DFT results

| Formula | Space group | Case | Theory | Remark | Formation energy [eV/atom] |
|---|---|---|---|---|---|
| orthorhombic Li<sub>2</sub>CaPH | Cmcm, orthorhombic | - | DFT-PBEsol | - | -0.76 |
| TlInSn2Bi2 | Pm | 2 + 2 superlattice | DFT (LDA) | - | 0.06 |
| orthorhombic BaSrGa<sub>6</sub>Al<sub>2</sub> | Pmn2<sub>1</sub>, orthorhombic | superlattice with a 2 + 2 repeat | MACE-MPA-0 (machine-learned potential) | - | -0.39 |
| Pd2NiPtSi2 | P-4m2 | 1 + 1 superlattice | AM05 | doubtful: it includes the strain energy of another functional's geometry | -0.74 |
| orthorhombic Sr<sub>2</sub>CaMgPb<sub>2</sub> | Pmc2<sub>1</sub>, orthorhombic | superlattice with a 1 + 1 repeat | SevenNet-0 (machine-learned potential) | - | -0.52 |
| tetragonal Cu<sub>2</sub>PdAuSn<sub>2</sub> | P4/nmm, tetragonal | superlattice with a 2 + 2 repeat | MACE-MPA-0 (machine-learned potential) | - | -0.18 |
| YZrCoNiAl | Pmm2 | 1 + 1 superlattice | TM | doubtful: it includes the strain energy of another functional's geometry | -0.40 |
| TaMoIr4Co2 | Pm | 1 + 1 superlattice | BEEF-vdW | doubtful: it includes the strain energy of another functional's geometry | -0.35 |
| rhombohedral NbSe<sub>2</sub> | R-3m, rhombohedral | - | r²SCAN+D3(BJ) | - | -0.95 |
| orthorhombic SrCaAu<sub>2</sub>Zn<sub>2</sub> | Pmc2<sub>1</sub>, orthorhombic | superlattice with a 1 + 1 repeat | DFT-HSE06 | - | -0.56 |
| cubic Pd<sub>6</sub>SnPb | Fm-3m, cubic | superlattice with a 1 + 1 repeat | DFT-r2SCAN | - | -0.41 |
| tetragonal Hf<sub>4</sub>WRu | P4/mmm, tetragonal | - | OFR2 | doubtful: it includes the strain energy of another functional's geometry | -0.16 |